First-principles data

[r2SCAN] Fe-Sn compound Fe6Sn23 (Fm-3m, #225): D_calc = 7.62 g/cc, energy relative to competing phases = 239 meV per atom, atomisation energy per atom = 3.31 eV atom⁻¹, total DOS at the Fermi energy = 0.55 per eV per atom
[r2SCAN] Li2TiSiO5 (P4/nmm, #129): D_calc = 3.11 g/cc, energy relative to competing phases = -18 meV per atom, atomisation energy per atom = 5.90 eV atom⁻¹